formula	symmetry	system	theory	defect formation energy ΔH_D,q (q = +2, E_F = E_V) [eV]	defect formation energy ΔH_D,q (q = +1, E_F = E_V) [eV]	defect formation energy ΔH_D,q (q = -1, E_F = E_V) [eV]	defect formation energy ΔH_D,q (q = -2, E_F = E_V) [eV]
Y2SrSi3O10	P-1	v_Sr, in the growth environment that most promotes this defect	r2SCAN with HSE06 band edges	2.62	3.52	5.56	7.43